DFT results

Calculations on zinc metatitanate (space group #62) (same cell size and shape as CdTiO₃) with r2SCAN yield an average distance from each atom to its closest neighbor of 1.967 angstrom and an average nearest-neighbor distance at the 8-coordinate Zn site of 2.506 angstrom.